Computed values

GGA-PBEsol gives Fe2GeS4 in #121 an energy of formation of -0.34 eV/atom.
LDA predicts that BaCaAu2Zn2 in #164 has an energy of formation of -0.59 eV/atom.